Calculated properties

* Hf2OSe in R3m: optB88-vdW ΔH$_{f}$ -1.66 eV atom⁻¹
* LaIrPoO$_{6}$ in P312, no. 149: HSE lowest optical phonon frequency at Γ (imaginary shown as negative) 104.4 cm-1
* Ti3Ru2Zn in P4/mmm: r²SCAN+SOC ΔH$_{f}$ -0.64 eV atom⁻¹
* TiRu$_{3}$C$_{2}$N$_{2}$ in I4/mmm, no. 139: r²SCAN+SOC calculated band-gap energy 0.00 eV